First-principles data

1. oxygen interstitial in the subsurface region of PtSi(011) (Si-terminated), axes b < a < c, 1.3 O atoms/nm², most stable site 2.37 to 4.73 Å deep: rev-vdW-DF2 (remark: this method missed its lab check on pure metals; reference state: metastable, as a structure with a displaced host atom lies lower) energy relative to adsorbed O 2.01 eV
2. oxygen interstitial in the subsurface region of TaSi2(10-12) (Si-terminated), least strongly bound atom of the O adlayer (9.8 nm⁻², 10 per cell), lowest-energy site at a depth of up to 2.15 Å, other adatoms remaining on the surface: r2SCAN+rVV10 on rescaled rev-vdW-DF2 geometries (remark: the same calculation in rev-vdW-DF2 missed its lab check on pure metals; reference state: metastable, as a structure with one of the layer's atoms under the surface lies lower) energy relative to adsorbed O -0.27 eV